Computed values

ordered Hf0.5Zr0.5O2 (Pc, monoclinic), lanthanum–magnesium defect pair (LaHf–MgHf), polar orthorhombic phase, Hf and Zr in alternate (001) planes, charge 0, spin 1/2, about C1 symmetry, nucleus: La with 8 O at 2.20 to 2.98 Å, part of the defect, 4.46 Å from the atom with the most spin
functional: PBEsol on HSE06 geometries
remark: a lower, rearranged state exists
spin density integrated over the atom's Voronoi cell: 0.001 electrons

rutile tin(IV) oxide, tantalum–vacancy defect pair (TaSn–VSn), charge -2, spin 1/2, about C1 symmetry, nucleus: Sn with 6 O at 2.02 to 2.08 Å, 2.07 Å from the atom with the most spin
functional: HSE06
spin density integrated over the atom's Voronoi cell: -0.007 electrons
spin-up minus spin-down s occupation in the atom's PAW sphere: -0.006 electrons
local p-channel spin population (PAW-sphere projection): -0.008 electrons
f-projected spin magnetization within the atom's PAW sphere: 0.003 electrons

4H-SiC (P63mc), Cl on C's site next to N on C's site, 4H polytype, charge +1, spin 1/2, on the hexagonal site of C and the hexagonal site of C, about C1 symmetry, nucleus: C with 4 Si at 1.83 to 1.91 Å, 1.83 Å from the atom with the most spin
functional: r2SCAN on HSE06 geometries
spin density integrated over the atom's Voronoi cell: 0.027 electrons

monoclinic hafnium(IV) oxide, beryllium substitutional on hafnium (BeHf), charge -1, spin 1/2, about C1 symmetry, nucleus: Hf with 7 O at 2.02 to 2.34 Å, 2.11 Å from the atom with the most spin
functional: HSE06
remark: this charge is never the stable one
spin density integrated over the atom's Voronoi cell: -0.014 electrons
spin-up minus spin-down s occupation in the atom's PAW sphere: -0.001 electrons
integrated d spin density inside the atomic PAW sphere: -0.014 electrons

indium monophosphide, nitrogen–phosphorus defect pair (NP–PIn), charge +1, spin 1/2, about C3v symmetry, nucleus: P with 4 In at 2.55 to 2.56 Å, 3.71 Å from the atom with the most spin, mean of 3 alike
functional: DD-PBE0 on HSE06 geometries
remark: this charge is never the stable one
spin density integrated over the atom's Voronoi cell: 0.026 electrons

wurtzite AlN (P63mc), Sc on Al's site next to a vacancy of Al, charge 0, spin 3/2, about Cs symmetry, nucleus: Al with 4 N at 1.87 to 1.89 Å, 1.87 Å from the atom with the most spin, mean of 2 alike, the higher in isotropic coupling's size of 2 such
functional: PBEsol on HSE06 geometries
spin density integrated over the atom's Voronoi cell: 0.001 electrons

monoclinic zirconium(IV) oxide (P21/c, monoclinic), iron substitutional on zirconium (FeZr), charge -2, spin 2, about C1 symmetry, nucleus: Zr with 7 O at 1.96 to 2.34 Å, 3.87 Å from the atom with the most spin
functional: PBEsol on HSE06 geometries
spin density integrated over the atom's Voronoi cell: 0.005 electrons

elemental silicon, platinum–sulfur defect pair (PtSi–SSi), charge -1, spin 1/2, about Cs symmetry, nucleus: Si with 4 Si at 2.36 to 2.37 Å, 3.83 Å from the atom with the most spin, mean of 2 alike
functional: DD-PBE0 on HSE06 geometries
remark: this charge is never the stable one
spin density integrated over the atom's Voronoi cell: 0.045 electrons

HfSiO4 (I41/amd), Al on Si's site next to P on Si's site, charge +1, spin 1/2, about Cs symmetry, nucleus: Hf with 8 O at 2.10 to 2.33 Å, 2.33 Å from the atom with the most spin
functional: r2SCAN on HSE06 geometries
spin density integrated over the atom's Voronoi cell: -0.009 electrons

A-lanthanum sesquioxide, zirconium–vacancy defect pair (ZrLa–VO), charge -2, spin 3/2, on the O site with 4 La at a mean 2.39 Å, about C3v symmetry, nucleus: Zr with 3 O at 2.06 Å, part of the defect, 3.42 Å from the atom with the most spin
functional: r2SCAN on HSE06 geometries
spin density integrated over the atom's Voronoi cell: 0.315 electrons

gallium monoarsenide, tungsten substitutional on gallium (WGa), charge +1, spin 1, about Td symmetry, nucleus: W with 4 As at 2.46 Å, part of the defect and with the most spin
functional: r2SCAN on HSE06 geometries
spin density integrated over the atom's Voronoi cell: 1.570 electrons

low quartz (silicon(IV) oxide), zirconium–potassium defect pair (Zr_{Si}–K_{i}), charge 0, spin 1/2, about C1 symmetry, nucleus: Zr with 4 O at 1.98 to 2.03 Å, part of the defect and with the most spin
functional: PBEsol on HSE06 geometries
remark: this charge is never the stable one
spin density integrated over the atom's Voronoi cell: 0.571 electrons